crystal  space group  method  Fermi-level density of states [per eV per atom]
Ba$_{2}$In$_{3}$Ga$_{4}$Sn intermetallic  No. 115  r²SCAN  0.28
CaAsI  No. 11  r2SCAN+rVV10  0.065
TiFe$_{2}$P$_{2}$ (titanium iron phosphide)  No. 164  r²SCAN  0.65
Ca$_{8}$PtIn$_{2}$ intermetallic  No. 12  r²SCAN  0.77
Sc$_{12}$Ni$_{6}$Bi intermetallic  No. 204  r²SCAN  1.05
TlCu$_{4}$S$_{3}$ (thallium copper sulfide)  No. 123  r²SCAN  0.45
Ni$_{6}$Pt intermetallic  No. 12  r²SCAN  1.23
Sc$_{2}$Mo$_{3}$Si$_{4}$ (scandium molybdenum silicide)  No. 14  r²SCAN  0.30
LaCo3B  Imma  r²SCAN  0.61
BaAu$_{3}$Ga intermetallic  No. 107  r²SCAN  0.41
Mo$_{2}$CrRh$_{9}$ intermetallic  No. 123  r²SCAN  0.74
MgHfPd$_{6}$ intermetallic  No. 123  r²SCAN  0.64